* reaction Rh(CH3C(O)CHC(CH2)O)(acac)2* → Rh(acac)2* + CH3C(O)CHC(CH2)O* on Rh(211), acac: acetylacetonate: rev-vdW-DF2 Rh-O distance in the transition state (breaking bond) 2.71 Å, magnitude of the transition state's imaginary frequency (rigid slab) 62 cm-1, net Bader charge on the adsorbate in the transition state -1.00 e, zero-point correction to the forward barrier -0.10 eV